First-principles data

## interstitial H in non-crystalline Ga-Zn oxide of metal ratio Ga:Zn = 2:1, 168-atom supercell, sample 8, E_F at the CBM, referenced to ½H₂
DD-PBE0 results
remark: a learned potential made the glass; not checked against measurements; includes a lasting rearrangement of the glass
formation energy of the charge -1 defect at its most stable site as an OH group with two electrons trapped alongside: -0.57 eV

## Ru in Fm3̄m, #225, slip by 1/2[110] on the (001) plane
RPBE on r2SCAN geometries results
remark: not checked against measurements
unstable stacking energy, atoms relaxed only perpendicular to the fault plane: 1199 mJ/m²

## O vacancy near the interface of m-HfO₂(001) on a-SiO₂, 0.5 Å into the monoclinic HfO2 from interface 2, at a site bonded to 2 Hf + 1 Si
HISS results
remark: one site in one model; includes a wider rearrangement of the stack; the same calculation in HSE06 missed its lab check
U_eff (q = +1): 0.20 eV
U_eff (q = 0): 1.90 eV

## m-phase HfO₂ (P21/c) containing aluminum at 6.25% and tantalum at 6.25% of all cations, epitaxial constraint: polar phase (001), biaxial strain 0%, orientation of lowest energy for this phase, 1 SQS, Hf₂₈Al₂Ta₂O₆₄
HSE06 on r2SCAN+rVV10 geometries results
remark: not checked against measurements
computed energy gap (counting any defect levels): 5.32 eV